[r2SCAN+rVV10] Cd(0001)/B-terminated W2B(001): work of adhesion (at most twice the metal's surface energy) = 1.03 J/m²